{"formula": "MoNi₂Si₃", "sg": "No. 160", "case": "W_Mo, 1 in 4", "xc": "r²SCAN", "substitution energy [eV]": 0.41}
{"formula": "BaSrPtZn", "sg": "No. 160", "case": "K_Sr, 1 in 7", "xc": "PET-OMAD-S (machine-learned potential)", "substitution energy [eV]": 0.85}
{"formula": "Lu₂C₃N₆", "sg": "No. 155", "case": "Ge_N, 1 in 18", "xc": "r2SCAN+rVV10", "substitution energy [eV]": 4.39}
{"formula": "Ba₄N₂FBr", "sg": "No. 166", "case": "S_N, 1 in 8", "xc": "r²SCAN", "remark": "doubtful", "substitution energy [eV]": -2.35}
{"formula": "RbAu₃Si", "sg": "No. 146", "case": "As_Si, 1 in 7", "xc": "HSE06", "substitution energy [eV]": 0.10}
{"formula": "NaScP2S6", "sg": "Fdd2", "case": "Hf substituting for Sc, 1 in 4", "xc": "MACE-MPA-0 (machine-learned potential)", "substitution energy [eV]": 0.37}
{"formula": "Hf5Ti2C7", "sg": "P-1", "case": "Zr substituting for Hf (site 3 of 3), 1 in 10", "xc": "PET-OMAD-S (machine-learned potential)", "substitution energy [eV]": 0.18}
{"formula": "SrPt4In", "sg": "F-43m", "case": "Tl substituting for In, 1 in 4", "xc": "WC", "remark": "doubtful: it includes the strain energy of another functional's geometry", "substitution energy [eV]": 0.32}
{"formula": "ordered Hf₀.₅Ti₀.₅As₀.₅P₀.₅", "sg": "No. 164", "case": "Sb_As, 1 in 8", "xc": "r²SCAN", "substitution energy [eV]": 1.16}
{"formula": "Sc₄Ir₃", "sg": "No. 166", "case": "La_Sc (7-fold site), 1 in 16", "xc": "SG4", "remark": "doubtful: it includes the strain energy of another functional's geometry", "substitution energy [eV]": 1.12}
{"formula": "ordered Hf₀.₇₅Zr₀.₂₅Se₀.₇₅Te₁.₂₅", "sg": "No. 156", "case": "I_Te (site 1 of 5), 1 in 20", "xc": "optB88-vdW", "remark": "doubtful: it includes the strain energy of another functional's geometry", "substitution energy [eV]": -0.53}
{"formula": "Sn4AsTe7", "sg": "P-3m1", "case": "Br substituting for Te (site 4 of 4), 1 in 21", "xc": "r²SCAN", "remark": "doubtful: it includes the strain energy of another functional's geometry", "substitution energy [eV]": -0.92}
{"formula": "AgCu₇", "sg": "No. 65", "case": "Au_Ag, 1 in 4", "xc": "BEEF-vdW", "remark": "doubtful: it includes the strain energy of another functional's geometry", "substitution energy [eV]": -0.44}
{"formula": "Mg₄IrZn", "sg": "No. 87", "case": "Au_Ir, 1 in 10", "xc": "HSE06", "remark": "doubtful", "substitution energy [eV]": 0.22}
{"formula": "Sc6PtSn2", "sg": "P31m", "case": "Cd substituting for Sn, 1 in 12", "xc": "PET-OMat-S (machine-learned potential)", "substitution energy [eV]": 1.23}
{"formula": "Co₃AsO₈", "sg": "No. 166", "case": "Te_As, 1 in 4", "xc": "OFR2", "remark": "doubtful: it includes the strain energy of another functional's geometry", "substitution energy [eV]": 0.55}
{"formula": "Ti₃FeN", "sg": "No. 63", "case": "S_N, 1 in 6", "xc": "WC", "remark": "doubtful: it includes the strain energy of another functional's geometry", "substitution energy [eV]": 2.18}
{"formula": "KGeTaS₅", "sg": "No. 2", "case": "Hf_Ta, 1 in 6", "xc": "HSE06", "remark": "doubtful: it includes the strain energy of another functional's geometry", "substitution energy [eV]": -0.11}
{"formula": "PtS", "sg": "No. 84", "case": "C_S, 1 in 16", "xc": "SevenNet-0 (machine-learned potential)", "substitution energy [eV]": 3.01}
{"formula": "Y3InN2", "sg": "P63/mmc", "case": "Hf substituting for Y (6-fold site), 1 in 18", "xc": "r²SCAN", "substitution energy [eV]": 0.40}
{"formula": "AsSe₂", "sg": "No. 12", "case": "P_Se (site 3 of 4), 1 in 24", "xc": "HSE06+D3(BJ)", "remark": "doubtful: it includes the strain energy of another functional's geometry", "substitution energy [eV]": 0.81}
{"formula": "stannite Cu2ZnGeS4", "sg": "I-42m", "case": "substitutional boron on the copper site, 1 in 8", "xc": "PBEsol", "substitution energy [eV]": 2.58}
{"formula": "TaZn2Al5", "sg": "C2/m", "case": "Hf substituting for Ta, 1 in 4", "xc": "r2SCAN+D3(BJ)", "remark": "doubtful: it includes the strain energy of another functional's geometry", "substitution energy [eV]": -0.47}
{"formula": "V2PtSi2", "sg": "P4/mbm", "case": "Cr substituting for V, 1 in 12", "xc": "PET-OMat-S (machine-learned potential)", "substitution energy [eV]": 0.68}
{"formula": "Nb₄AlC₂", "sg": "No. 63", "case": "Sn_Al, 1 in 4", "xc": "r2SCAN+SOC", "substitution energy [eV]": 0.97}
{"formula": "ordered Mg₀.₇₅Zn₀.₂₅Pt", "sg": "No. 12", "case": "In_Zn, 1 in 4", "xc": "HSE06", "substitution energy [eV]": 0.09}
{"formula": "Ag3TeSe3Br", "sg": "R3m", "case": "N substituting for Se, 1 in 12", "xc": "TM", "remark": "doubtful: it includes the strain energy of another functional's geometry", "substitution energy [eV]": 2.30}
{"formula": "LaRh₆Sn₄", "sg": "No. 187", "case": "Pb_Sn (9-fold site), 1 in 12", "xc": "SCAN", "remark": "doubtful: it includes the strain energy of another functional's geometry", "substitution energy [eV]": 1.44}
{"formula": "Ca₂Ir₃ZnGa₄", "sg": "No. 115", "case": "Cd_Ga (site 2 of 3), 1 in 16", "xc": "PBEsol", "substitution energy [eV]": 1.36}
{"formula": "L12 ZrAl₃", "case": "Ta_Zr, 1 in 8", "xc": "r2SCAN+SOC", "remark": "doubtful", "substitution energy [eV]": 1.38}
{"formula": "Mg₂AuSn", "sg": "No. 123", "case": "Ag_Au, 1 in 8", "xc": "r²SCAN", "substitution energy [eV]": 0.82}
{"formula": "Ga₂S₂Te", "sg": "No. 109", "case": "Hf_Ga, 1 in 16", "xc": "PET-OMat-S+D3(BJ) (machine-learned potential)", "substitution energy [eV]": -0.64}